At the r²SCAN+rVV10, averaged at 300 K level, InSeCl (P21/m) shows a mean hole effective mass m_h* of 0.76 m0.
At the a calculation of effective masses (r²SCAN on HSE06's structure, without spin-orbit coupling) level, calcite-type InBO3 shows a mean hole effective mass m_h* of 1.76 m0, an electron DOS mass of 0.46 m0, an effective electron mass m_n* in the direction of lowest mass of 0.40 m0, a m*_e along the heaviest axis of 0.64 m0, a splitting between the lowest and next conduction bands at the conduction band minimum of 3.56 eV and a hole DOS mass of 6.50 m0.
At the a calculation of effective masses (r²SCAN on HSE06's structure, without spin-orbit coupling) level, malayaite (CaSnSiO5) shows a mean hole effective mass m_h* of 2.93 m0, an electron DOS mass of 0.44 m0, an effective electron mass m_n* in the direction of lowest mass of 0.41 m0, a m*_e along the heaviest axis of 0.47 m0, a splitting between the lowest and next conduction bands at the conduction band minimum of 2.76 eV and a hole DOS mass of 6.81 m0.
At the r²SCAN, averaged at 300 K level, the potassium lithium zinc sulfide KLiZnS2 (I-4m2) shows a mean hole effective mass m_h* of 1.49 m0.
At the r²SCAN+rVV10, averaged at 300 K level, ordered MoTe1.5Se0.5 (P3m1) shows a mean hole effective mass m_h* of 1.618 m0.
At the r²SCAN, averaged at 300 K level, CsGeAs3O6 (R3m) shows a mean hole effective mass m_h* of 10.71 m0.
According to a calculation of effective masses (r²SCAN on HSE06+D3's structure, without spin-orbit coupling), Sb2S2BrCl (Pmn21) has a mean hole effective mass m_h* of 0.75 m0, an electron DOS mass of 1.80 m0, a lightest-direction m_e* (r2SCAN) of 0.28 m0, a m*_e along the heaviest axis of 1.94 m0, a splitting between the lowest and next conduction bands at the conduction band minimum of 0.41 eV and a hole DOS mass of 1.16 m0.
At the r²SCAN+rVV10, without spin-orbit coupling, averaged at 300 K level, LiSi7S (P-3m1) shows a mean hole effective mass m_h* of 0.45 m0.
At the a calculation of effective masses (r²SCAN on HSE06's structure, without spin-orbit coupling) level, Cs2InSbCl6 (Fm-3m) shows a mean hole effective mass m_h* of 0.13 m0, an electron DOS mass of 1.12 m0, an effective electron mass m_n* in the direction of lowest mass of 0.39 m0, a m*_e along the heaviest axis of 0.39 m0, a splitting between the lowest and next conduction bands at the conduction band minimum of 0.00 eV and a hole DOS mass of 0.12 m0.
According to r²SCAN+rVV10, averaged at 300 K, the indium chromium bromide InCrBr3 (C2/c) has a mean hole effective mass m_h* of 5.24 m0.
At the r²SCAN+rVV10, averaged at 300 K level, the thallium iron sulfide TlFeS2 (C2/m) shows a mean hole effective mass m_h* of 1.65 m0.
At the r²SCAN+U+rVV10, averaged at 300 K level, the sodium chromium oxide NaCrO2 (I41/amd) shows a mean hole effective mass m_h* of 3.71 m0.
At the r²SCAN+rVV10, averaged at 300 K level, chalcopyrite AgFeSe2 shows a mean hole effective mass m_h* of 0.74 m0.
According to r²SCAN, averaged at 300 K, the copper gold chloride CuAuCl4 (C2/c) has a mean hole effective mass m_h* of 12.78 m0.
At the r²SCAN, averaged at 300 K level, the thallium lead tantalum oxide TlPb2Ta3O10 (P4/mmm) shows a mean hole effective mass m_h* of 0.71 m0.
According to r²SCAN+D4, averaged at 300 K, LiPH2Se2 (C2/m) has a mean hole effective mass m_h* of 1.05 m0.
According to r²SCAN+rVV10, averaged at 300 K, Na2GeSeCl2 (P21/m) has a mean hole effective mass m_h* of 0.22 m0.
According to a calculation of effective masses (r²SCAN on HSE06's structure, without spin-orbit coupling), Ca6Ge2Se3S5 (Pm) has a mean hole effective mass m_h* of 0.35 m0, an electron DOS mass of 1.28 m0, an effective electron mass m_n* in the direction of lowest mass of 0.21 m0, a splitting between the lowest and next conduction bands at the conduction band minimum of 0.44 eV, a hole DOS mass of 0.95 m0 and a smallest principal effective mass of holes of 0.20 m0.
At the r²SCAN, averaged at 300 K level, the sodium thallium scandium bromide NaTl2ScBr6 (Fm-3m) shows a mean hole effective mass m_h* of 1.593 m0.
At the r²SCAN, averaged at 300 K level, the sodium chromium telluride NaCrTe2 (P-3m1) shows a mean hole effective mass m_h* of 0.84 m0.
At the r²SCAN, averaged at 300 K level, delafossite CuInO2 shows a mean hole effective mass m_h* of 2.73 m0.
At the PBE, averaged at 300 K level, In6Te5Se4 (P31m) shows a mean hole effective mass m_h* of 1.36 m0.
According to r²SCAN+rVV10, averaged at 300 K, the bismuth copper sulfide BiCuS2 (Pnma) has a mean hole effective mass m_h* of 2.29 m0.
At the r²SCAN+rVV10, averaged at 300 K level, the copper aluminum tin phosphide CuAlSn2P4 (I-4) shows a mean hole effective mass m_h* of 0.40 m0.